Measurements on LaNi5 (P6/mmm) find a band gap of 0 eV (Haucke compound, a metal, no gap). Within optB88-vdW, CaCu5-type lanthanum pentanickel is found to have a calculated band gap E$_{g}$ of 0.0 eV.
LaYGa$_{2}$O$_{6}$ (R32) was studied in GGA-PBE, where its calculated band gap E$_{g}$ equals 3.5 eV.
Within HSE06@PBE, tetragonal calcium tungsten oxide is found to have a calculated band gap E$_{g}$ of 5.8 eV.
Measurements on bulk Mo3Se4 (Chevrel phase, R-3) find a band gap of 0 eV (a metal, no gap). Within LDA, an atomically thin sheet of Mo$_{3}$Se$_{4}$ (R$\bar{3}$m) (1 layer) is found to have a calculated band gap E$_{g}$ of 0.0 eV.